Calculated properties

Crystal  System  Method  Remark  Bader charge of Ru (ground state) [e]  Bader charge of Ru (with the core hole, counting its charge) [e]
adsorbate-free Ru(0001)  surface Ru atom (bonded to 9 Ru, and to Al and C of the adsorbate; 0.1 Å above the adsorbate-free surface's top heavy atom; one of 2 alike) beside intact adsorbed AlMe2(OiPr), surface coverage 0.99 nm⁻²  r2SCAN on r2SCAN+rVV10 geometries  at best metastable, as a reacted form is lower  -0.18  -0.40